Computed values

compound  symmetry  functional  remark  formation enthalpy [eV atom⁻¹]  measured
D022 TiAl3  I4/mmm  LDA  doubtful: it includes the strain energy of another functional's geometry  -0.42  formation enthalpy -34 kcal/mol
ordered In0.5Al0.5P0.5Sb0.5  Pmm2  PET-OMat-S (machine-learned potential)  -  -0.23  -
ordered Ge0.5Sn0.25Si0.25O2  P1  PBE  doubtful: it includes the strain energy of another functional's geometry  -1.69  -
Au-Ag compound Au3Ag  C2/m  PBEsol  -  -0.04  -